Calculated properties

At the r2SCAN meta-GGA level, HfTiV2Si4 (Pm) (remark: doubtful: it includes the strain energy of another functional's geometry) shows a ΔEf of -0.6 eV atom⁻¹. At the PET-OMAD-S (machine-learned potential) level, Sc4In3N7 (R-3m) (R-3m site ordering, fraction of unlike pairs = 14%) shows a ΔEf of -1.1 eV atom⁻¹. According to PET-MAD-S 1.6 (machine-learned potential), ZrLiPb2 (P4/nmm) has a ΔEf of -0.2 eV atom⁻¹. At the revTPSS level, SrPbTi2O6 (Pmm2) (remark: doubtful: it includes the strain energy of another functional's geometry) shows a ΔEf of -2.8 eV atom⁻¹. According to PET-OMat-S (machine-learned potential), ZrSi3C2Ge2 (Pm) has a ΔEf of 0.0 eV atom⁻¹. According to r2SCAN meta-GGA, Sc3TiN4 (Pm-3m) has a ΔEf of -2.1 eV atom⁻¹. According to MS2, TiTaC (R3m) (remark: doubtful: it includes the strain energy of another functional's geometry) has a ΔEf of -0.6 eV atom⁻¹. Measurements on InS (Pnnm) find a formation enthalpy of -138.1 kJ/mol (298.15 K). According to DFT (PBEsol), orthorhombic InS (Pnnm before geometry optimization) has a ΔEf of -0.6 eV atom⁻¹. According to PBE+U, BeVCrO4 (P2_1/c) has a ΔEf of -2.7 eV atom⁻¹. At the DFT (PBE) level, LaSc2LuO6 (R3) (remark: doubtful: it includes the strain energy of another functional's geometry) shows a ΔEf of -3.5 eV atom⁻¹. At the PET-OMat-S+D3(BJ) (machine-learned potential) level, In4AlAs2Sb3 (Cm) shows a ΔEf of -0.1 eV atom⁻¹. Measurements on ZrSiO4 (phase not stated) find a formation enthalpy of -2022.1 kJ/mol (298 K). At the DFT (PBE) level, ZrSiO4 (Imm2) shows a ΔEf of -2.9 eV atom⁻¹. According to DFT-LDA, Ga3Al2As4Bi (R3m) has a ΔEf of -0.2 eV atom⁻¹. According to DFT-LDA, InGa2AlSb4 (Pm) has a ΔEf of -0.1 eV atom⁻¹. At the DFT (PBEsol) level, TiTaRu2 (P4/mmm) shows a ΔEf of -0.5 eV atom⁻¹. According to r2SCAN meta-GGA, In6As5Sb (P3m1) (remark: doubtful: it includes the strain energy of another functional's geometry) has a ΔEf of -0.4 eV atom⁻¹.